Calculated properties

Compound  Symmetry  System  lab value  Method  Remark  Result
Sr6In2O  Fm-3m  -  -  r2SCAN  -  total magnetic moment per atom 0.15 μB per atom
GeSi7  P-43m  -  -  r2SCAN  -  volume per atom 20.4 A^3/atom
Tl2Hg5Te8  I-4m2  (310) slab  -  r2SCAN+rVV10  perhaps lowered by a distortion  surface energy 0.31 J/m²
hcp aluminum  -  (10-10) slab  Al (Fm-3m): mean surface energy 1.14 J/m² (in ultra high vacuum or helium)  r2SCAN  -  surface energy 0.86 J/m²
Mn4FeGe  Cmmm  -  -  r2SCAN  -  maximum local magnetic moment 3.42 Bohr magnetons; magnetisation μ0M 0.00 T; absolute value of the spin polarization at EF 0.00 %; E(lowest non-FM order) − E(FM) -164 meV per magnetic atom
Fe8Ga  R-3  transition: Curie  -  r2SCAN linear response  -  Curie temperature TC in the mean-field approximation (linear-response method) 2058 K; Curie-Weiss temperature from linear response 2055 K; linear-response magnon bandwidth W 754 meV; magnon stiffness (linear response) 418 meV Å²
HfTe4  P4/mcc  -  -  r2SCAN  -  ΔHf -0.58 eV atom⁻¹
Sr6YGa(BO3)6  R-3  -  -  r2SCAN  -  elastic shear modulus 48 GPa; modulus of elasticity 123 GPa
full-Heusler Co2FeAl  -  -  -  r2SCAN  -  volume per atom 11.3 A^3/atom
CuIn2PSe2  Cc  -  -  HSE06  -  ΔHf -0.50 eV atom⁻¹
fcc nickel  -  (111) slab  -  RPBE  -  Ead of N using RPBE 0.18 eV
Ba8Au5  C2/m  -  -  r2SCAN  -  mean energy for a set of vacant lattice sites 0.91 eV
Sr3Ga2N4  Pnna  -  -  r2SCAN  -  total magnetic moment per atom 0.00 μB per atom
HfZr5N5  C2/m  dilute Si solute  -  r2SCAN  -  silicon heat of solution 1.54 eV; solution energy of Si at the solubility limit 3.67 eV; volume change per Si solute atom 15.6 Å3
Ca7ZnF16  F-43m  spin-restricted  -  PBE0  -  ΔHf -3.87 eV atom⁻¹
CsCl-type SmRh  -  (111) slab  -  r2SCAN  -  surface energy 1.31 J/m²